Simulation summary

Q: What does RPBE//rev-vdW-DF2 give for the decomposition SiI2* → SiI* + I* over Si-terminated PtSi(011), indexed with b < a < c (remark: the top lies below the separated reactants or products)?
A: The activation barrier from the adsorbed reactant is -0.02 eV and the energy of the transition state relative to the gas-phase reactant is -1.38 eV.

Q: What does r2SCAN+rVV10//rev-vdW-DF2 give for CH3CHCH2* dissociation to CH2CHCH2* + H* on CH3C/Rh(111) with 4.0 CH3C species/nm² (1.01 nm² cell) (remark: the same calculation in rev-vdW-DF2 missed its lab check on clean surfaces' barriers; the slab's lower magnetic state isn't used)?
A: The activation barrier from the adsorbed reactant is 0.39 eV, the reverse activation barrier from the separately adsorbed products is 0.93 eV and the energy of the transition state less that on the clean surface, both relative to the gas is 0.29 eV.

Task: estimate the RPBE//rev-vdW-DF2 result for the reaction CHCHCHCC* → CHCHCH* + C2* on Si-terminated CoSi2(111) precovered with 16.1 Si per nm² (1.12 nm² cell) (remark: the surface itself rearranges).
Answer: activation barrier from the adsorbed reactant 1.64 eV and energy of the transition state less that on the clean surface, both relative to the gas 1.13 eV

Q: What does r2SCAN+rVV10//rev-vdW-DF2 give for the reaction Co(cyclo[C(CHCH3)CHCHCHCH])* → Co* + cyclo[C(CHCH3)CHCHCHCH]* on Co(0001) (remark: the same calculation in rev-vdW-DF2 missed its lab check; its magnetic state may differ from rev-vdW-DF2's)?
A: The activation barrier from the adsorbed reactant is 0.23 eV.